At the r2SCAN ΔSCF level, the Sn–H complex (Sn_Si–Hᵢ) in silicon-I (charge -1, atom: Si with 1 H at 1.62 Å, 3 Si at 2.34 Å and 1 Sn at 2.70 Å, 1.6 Å from the defect) (remark: such values missed their lab check; one k-point can split like atoms by about 0.3 eV; the frozen core may make Si's shifts 10 to 20% too large) shows an initial-state term of ΔE_B(Si 2p) (defective minus perfect crystal) of -0.50 eV and a final-state contribution to the Si 2p core-level shift relative to the perfect crystal of -0.01 eV.